crystal; space group; system; functional; cell volume per atom [Å³/atom]
Cu6AlSn; Pmm2; uniaxial strain ε = +1.5% along [001]; GGA-PBEsol; 13